We ran AM05 on Ta2NbCrN4 [P3m1] (remark: doubtful) and found that its atomic volume is 12.0 Å^3/atom.
We ran DFT (PBEsol) on CoNiCu2 [Imm2, orthorhombic] (+3% [001] uniaxial strain) and found that its atomic volume is 11.1 Å^3/atom.